[CCSD(T)//ωB97X-D3(BJ)] BH + F⁺ + 2e⁻ channel in the electron ionization of gas-phase BHF (remark: not checked against measurements): thermochemical threshold at 0 K = 23.53 eV
[r²SCAN-D4//ωB97X-D3(BJ)] electron-induced heterolytic cleavage Si2H6 → Si2H5⁺ + H⁻ in the gas phase (remark: not checked against measurements): thermochemical threshold at 0 K = 10.76 eV
[r²SCAN-D4//ωB97X-D3(BJ)] SH⁻ formation from gaseous As(SH)2 by electron-induced ion-pair dissociation, leaving As(SH)⁺ (remark: not checked against measurements): thermochemical threshold at 0 K = 8.59 eV
[CCSD(T)//ωB97X-D3(BJ)] the gas-phase dissociative ionization e⁻ + WOBr2 → WOBr⁺ + Br + 2 e⁻ (remark: not checked against measurements; some of this molecule's thresholds have a large triples correction; a ground state's spin is unsure): thermochemical threshold at 0 K = 12.37 eV
[PBE0-D3(BJ)//ωB97X-D3(BJ)] electron-attachment-induced fragmentation of vapor-phase Hf(O)H into HfH⁻ and neutral O (remark: not checked against measurements): thermochemical threshold at 0 K = 7.37 eV
[PBE0-D3(BJ)//ωB97X-D3(BJ)] gas-phase dissociative ionization e⁻ + 1-C4F8 → CF2CFCF2⁺ + CF3 + 2 e⁻, parent molecule: octafluoro-1-butene: thermochemical threshold at 0 K = 11.20 eV
[B2GP-PLYP-D3(BJ)//ωB97X-D3(BJ)] gas-phase dissociative ionization e⁻ + SbPhCl2 → SbPhCl⁺ + Cl + 2 e⁻ (remark: not checked against measurements): thermochemical threshold at 0 K = 10.67 eV
[CCSD(T)//ωB97X-D3(BJ)] gas-phase dissociative electron attachment e⁻ + Pd(allyl) → Pd⁻ + allyl (remark: not checked against measurements): thermochemical threshold at 0 K = 1.22 eV